Simulation summary

* Th3As4 (R-3m): optB86b-vdW N(E) within ~0.2 eV of E_F 0.288 states/eV per atom
* ordered GaP0.6As0.4 (R3m): DFT (r2SCAN) wavenumber of the lowest-lying optical phonon at the Brillouin zone centre (negative if imaginary) 50.66 1/cm, lattice thermal conductivity at 300 K, averaged over x, y and z 36.65 W m⁻¹ K⁻¹, κ_L perpendicular to c at 300 K 40.89 W m⁻¹ K⁻¹, isotropic average of the lattice thermal conductivity tensor at 300 K in the absence of isotopic disorder 37.77 W m⁻¹ K⁻¹
* Bi2OS2 (Ibam), shear strain of +1.5% between the [100] and [001] directions: r2SCAN+D3(BJ) (remark: without LO-TO splitting) ω_max(Γ) 452 1/cm
* TiCu2Li2S4 (I-42m): PET-MAD-S 1.6 (machine-learned potential) wavenumber of the lowest-lying optical phonon at the Brillouin zone centre (negative if imaginary) 83.92 1/cm, lattice thermal conductivity at 300 K, averaged over x, y and z 4.544 W m⁻¹ K⁻¹, κ_L perpendicular to c at 300 K 5.327 W m⁻¹ K⁻¹, c-axis lattice thermal conductivity at 300 K 2.978 W m⁻¹ K⁻¹, isotropic average of the lattice thermal conductivity tensor at 300 K in the absence of isotopic disorder 4.577 W m⁻¹ K⁻¹
* Bi2Sr2O2Se3 (C2/m): vdW-DF3-opt1 theoretical bandgap energy 1.2 eV
* VZrN2 (P-6): optB86b-vdW N(E) within ~0.4 eV of E_F 0.480 states/eV per atom
* Rb2TeS2 (Cmc2_1): PET-OMat-S (machine-learned potential) average volume per atom 34 Å³ per atom
* AgRuHfY (P4mm): r2SCAN+SOC N(E) within ~0.2 eV of E_F 0.637 states/eV per atom, average electron speed at the Fermi level 4.188 10⁵ m/s